Li5Rh3In8 in Pm-3m, no. 221
functional: r²SCAN
density: 7.59 g/cm³
energy above competing phases: 27 meV/atom
cohesive energy: 3.15 eV/atom
states at Fermi level: 0.31 per eV per atom